La2Al2O2Se3S (Pmc21) was studied in r2SCAN+D3(BJ), where its atomic volume equals 19 Å^3/atom.